According to r2SCAN+U, monoclinic RbMnPaO5 (rubidium manganese protactinium oxide) in Cc, No. 9 has a ΔEf of -2.65 eV per atom. According to r²SCAN, BaYNi2P2 in P-3m1 has a ΔEf of -1.11 eV per atom. According to r²SCAN, orthorhombic NbV2WMo5 intermetallic in Cmc2_1, No. 36 has a ΔEf of -0.08 eV per atom. At the r²SCAN level, tetragonal Ti4Fe intermetallic in I4/m, No. 87 shows a ΔEf of -0.05 eV per atom. In the lab, NaNbO3 (orthorhombic, Pbcm) shows a formation enthalpy of -2.668 eV/atom (298 K). According to r²SCAN, orthorhombic sodium metaniobate in Pnma, No. 62 has a ΔEf of -2.73 eV per atom. At the r²SCAN level, tetragonal Ag2Au2Sn intermetallic in P4/mbm, No. 127 shows a ΔEf of 0.00 eV per atom. According to r²SCAN, Rb2NiNp3O12 in R-3m has a ΔEf of -2.52 eV per atom. According to r²SCAN, tetragonal Nb3Mo2Pd intermetallic in P4/mmm, No. 123 has a ΔEf of -0.14 eV per atom. At the r2SCAN+rVV10 level, triclinic C11H10N2O5S in P-1, No. 2 shows a ΔEf of -0.28 eV per atom. According to r²SCAN, monoclinic Ca3InN3 (calcium indium nitride) in P2_1/c, No. 14 has a ΔEf of -0.76 eV per atom. At the r2SCAN+rVV10 level, monoclinic C14H8Cu2N14 in P2_1/c, No. 14 shows a ΔEf of 0.21 eV per atom. According to r²SCAN, hexagonal LaIr3AuB (lanthanum iridium gold boride) in P6/mmm, No. 191 has a ΔEf of -0.60 eV per atom. According to r2SCAN+rVV10, Tl4SbBr7 in C2/m has a ΔEf of -0.81 eV per atom. At the r2SCAN+rVV10 level, monoclinic C11H18O3S2 in P2_1, No. 4 shows a ΔEf of -0.24 eV per atom. At the r2SCAN+rVV10 level, C12H12CuN8 in P-1 shows a ΔEf of 0.08 eV per atom. According to r²SCAN, tetragonal MgMnAu2 intermetallic in P4/mmm, No. 123 has a ΔEf of -0.48 eV per atom.